Compound & Space group & Functional & Reflectivity at 450 nm [%] & Reflectivity at 550 nm [%] & Reflectivity at 633 nm [%] & Reflectivity at 650 nm [%] \\
\hline
La$_2$Ni$_2$In$_3$ & C2/m, no. 12 & DFT-r2SCAN & 51 & 55 & 58 & 58 \\